## Ca6Sc2O9 (space group P-31m), ion: Cu, by: interstitial, directions: 1
a learned potential (on structures that it relaxed and DFT didn't) results
lowest barrier to long-range interstitial Cu migration from a machine-learned interatomic potential: 3.06 eV

## AlCrV2O6 (space group R3), ion: Cu, by: interstitial, directions: 1
a learned potential (on structures that it relaxed and DFT didn't) results
lowest barrier to long-range interstitial Cu migration from a machine-learned interatomic potential: 1.86 eV